Simulation summary

ZrO<sub>2</sub> with a Ba<sub>3</sub>Pt metal gate was studied in DFT-r2SCAN (remark: a learned potential made the glass; this method failed a lab check: effective work function on HfO₂), where its effective work function (EWF) equals 3.54 eV.
ZrO<sub>2</sub> with an Y<sub>3</sub>Pt metal gate was studied in DFT-r2SCAN (remark: a learned potential made the glass; this method failed a lab check: effective work function on HfO₂), where its effective work function (EWF) equals 3.53 eV.
Within DFT-r2SCAN, HfO<sub>2</sub> with a Ba<sub>3</sub>Al metal gate (remark: a learned potential made the glass; this method failed a lab check: effective work function on HfO₂) is found to have an effective work function (EWF) of 3.20 eV.
Pt3La on amorphous ZrO2 was studied in DFT-r2SCAN (remark: a learned potential made the glass; this method failed a lab check: effective work function on HfO₂), where its effective work function (EWF) equals 4.23 eV.
Within DFT-r2SCAN, HfSiO<sub>4</sub> with an Au metal gate (remark: a learned potential made the glass; this method failed a lab check: effective work function on HfO₂) is found to have an effective work function (EWF) of 5.00 eV.
HfSiO<sub>4</sub> with a Ba<sub>3</sub>Be metal gate was studied in DFT-r2SCAN (remark: a learned potential made the glass; this method failed a lab check: effective work function on HfO₂), where its effective work function (EWF) equals 3.60 eV.
Within DFT-r2SCAN, HfO<sub>2</sub> with an Ir<sub>3</sub>Bi metal gate (remark: a learned potential made the glass; this method failed a lab check: effective work function on HfO₂) is found to have an effective work function (EWF) of 4.27 eV.
Al<sub>2</sub>O<sub>3</sub> with a Pd<sub>3</sub>Ti metal gate was studied in DFT-r2SCAN (remark: a learned potential made the glass; this method failed a lab check: effective work function on HfO₂), where its effective work function (EWF) equals 4.53 eV.
HfO<sub>2</sub> with a Pt<sub>3</sub>Cu metal gate was studied in DFT-r2SCAN (remark: a learned potential made the glass; this method failed a lab check: effective work function on HfO₂), where its effective work function (EWF) equals 4.90 eV.
HfO<sub>2</sub> with an Os<sub>3</sub>Ta metal gate was studied in DFT-r2SCAN (remark: a learned potential made the glass; this method failed a lab check: effective work function on HfO₂), where its effective work function (EWF) equals 4.13 eV.
Al<sub>2</sub>O<sub>3</sub> with an Al<sub>3</sub>Ca metal gate was studied in DFT-r2SCAN (remark: a learned potential made the glass; this method failed a lab check: effective work function on HfO₂), where its effective work function (EWF) equals 3.40 eV.
Al<sub>2</sub>O<sub>3</sub> with a HfSi<sub>3</sub> metal gate was studied in DFT-r2SCAN (remark: a learned potential made the glass; this method failed a lab check: effective work function on HfO₂), where its effective work function (EWF) equals 4.02 eV.
HfO<sub>2</sub> with a TaSi<sub>3</sub> metal gate was studied in DFT-r2SCAN (remark: a learned potential made the glass; this method failed a lab check: effective work function on HfO₂), where its effective work function (EWF) equals 3.98 eV.
Within DFT-r2SCAN, Al<sub>2</sub>O<sub>3</sub> with a V<sub>3</sub>Al metal gate (remark: a learned potential made the glass; this method failed a lab check: effective work function on HfO₂) is found to have an effective work function (EWF) of 3.75 eV.
AlCu on amorphous Al2O3 was studied in DFT-r2SCAN (remark: a learned potential made the glass; this method failed a lab check: effective work function on HfO₂), where its effective work function (EWF) equals 3.93 eV.
Pt3Sb on amorphous Al2O3 was studied in DFT-r2SCAN (remark: a learned potential made the glass; this method failed a lab check: effective work function on HfO₂), where its effective work function (EWF) equals 4.97 eV.
Within DFT-r2SCAN, HfO<sub>2</sub> with an InTa metal gate (remark: a learned potential made the glass; this method failed a lab check: effective work function on HfO₂) is found to have an effective work function (EWF) of 4.05 eV.
ZrO<sub>2</sub> with an Os<sub>3</sub>Al metal gate was studied in DFT-r2SCAN (remark: a learned potential made the glass; this method failed a lab check: effective work function on HfO₂), where its effective work function (EWF) equals 4.19 eV.
Within DFT-r2SCAN, HfO<sub>2</sub> with a Re metal gate (remark: a learned potential made the glass; this method failed a lab check: effective work function on HfO₂) is found to have an effective work function (EWF) of 4.15 eV.
HfRh on amorphous Al2O3 was studied in DFT-r2SCAN (remark: a learned potential made the glass; this method failed a lab check: effective work function on HfO₂), where its effective work function (EWF) equals 3.95 eV.
Within DFT-r2SCAN, HfO<sub>2</sub> with a NiPt metal gate (remark: a learned potential made the glass; this method failed a lab check: effective work function on HfO₂) is found to have an effective work function (EWF) of 4.82 eV.
Within DFT-r2SCAN, Al<sub>2</sub>O<sub>3</sub> with an Os metal gate (remark: a learned potential made the glass; this method failed a lab check: effective work function on HfO₂) is found to have an effective work function (EWF) of 4.50 eV.
SiO<sub>2</sub> with an Al metal gate was studied in DFT-r2SCAN (remark: a learned potential made the glass), where its effective work function (EWF) equals 3.90 eV, its Φ<sub>m</sub>,vac (separated metal slab) equals 4.12 eV and its W<sub>sep</sub> (unrelaxed) equals 0.913 J/m².
ZrO<sub>2</sub> with an AlMg metal gate was studied in DFT-r2SCAN (remark: a learned potential made the glass; this method failed a lab check: effective work function on HfO₂), where its effective work function (EWF) equals 3.58 eV.
Al<sub>2</sub>O<sub>3</sub> with an In metal gate was studied in DFT-r2SCAN (remark: a learned potential made the glass; this method failed a lab check: effective work function on HfO₂), where its effective work function (EWF) equals 3.87 eV.
Al<sub>2</sub>O<sub>3</sub> with a LaPt metal gate was studied in DFT-r2SCAN (remark: a learned potential made the glass; this method failed a lab check: effective work function on HfO₂), where its effective work function (EWF) equals 3.43 eV.
Within DFT-r2SCAN, Al<sub>2</sub>O<sub>3</sub> with a CaTa metal gate (remark: a learned potential made the glass; this method failed a lab check: effective work function on HfO₂) is found to have an effective work function (EWF) of 3.25 eV.
Within DFT-r2SCAN, ZrO<sub>2</sub> with a Sc<sub>3</sub>Pt metal gate (remark: a learned potential made the glass; this method failed a lab check: effective work function on HfO₂) is found to have an effective work function (EWF) of 3.61 eV.
SiO<sub>2</sub> with a BaCa metal gate was studied in DFT-r2SCAN (remark: a learned potential made the glass), where its effective work function (EWF) equals 2.83 eV and its Φ<sub>m</sub>,vac (separated metal slab) equals 2.43 eV.
HfSiO<sub>4</sub> with an Al metal gate was studied in DFT-r2SCAN (remark: a learned potential made the glass; this method failed a lab check: effective work function on HfO₂), where its effective work function (EWF) equals 3.91 eV.
Within DFT-r2SCAN, HfO<sub>2</sub> with a TaY metal gate (remark: a learned potential made the glass; this method failed a lab check: effective work function on HfO₂) is found to have an effective work function (EWF) of 3.31 eV.
Al<sub>2</sub>O<sub>3</sub> with a NbSr metal gate was studied in DFT-r2SCAN (remark: a learned potential made the glass; this method failed a lab check: effective work function on HfO₂), where its effective work function (EWF) equals 3.29 eV.